Calculated properties

Within r²SCAN, Nb5Pt3 (space group C2) is found to have a volume of 17 Å³ per atom. Nb7Ru (space group Im-3m) was studied in GGA-PBE, where its density equals 8.94 g/cm³, its energy above competing phases equals -9 meV/atom, its cohesive energy equals 7.07 eV/atom and its states at Fermi level equals 1.03 per eV per atom. Ba2BiO4 (space group I4/mmm) was studied in r²SCAN, where its volume equals 18 Å³ per atom. Within strained cells' stresses (r2SCAN), CuBe2BS4 (space group I-42m) (temperature: 300, bands: hse06, carriers: holes, doping: 19) is found to have a longitudinal modulus, as AMSET was given it of 202 GPa.